Computed values

TiGe2O6 [C2, No. 5]; SevenNet-l3i5+D3(BJ) (machine-learned potential); cell volume per atom: 15 Å3/atom